Simulation summary

According to r2SCAN, a dilute solid solution of iridium in B24 Ir1 Ti11 (space group R$\bar{3}$m) has a dopant solution energy of 1.87 eV, a dopant solution enthalpy ΔH$_{sol}$ at the solid solubility limit of 2.41 eV, a volume change per dopant atom of 1.0 Å3 and an E$_{b}$ (solute–vacancy) of 1.08 eV.